DFT results

HSE12 gives the (11-20) surface of Cr2GaC (R-3m) (4.3 Å film) a total magnetic moment per atom of 1.4 μB per atom. DFT-LDA gives a neutral Al vacancy (site 2 of 3) in Ti2CuAl3 (P3m1) (24-atom cell, from the pure elements) (remark: doubtful: it includes the strain energy of another functional's geometry) a ΔEf of 1.4 eV. DFT (PBEsol) predicts that an orthorhombic SrCaAuAl(010) slab (Amm2, No. 38) (6.5 Å film) has a surface energy per unit area of 0.7 J/m2. rVV10 gives a nanosheet of monoclinic HfTaS2Se2 (Cm, No. 8) (1 layer) an energy of cleavage of 0.4 J/m2.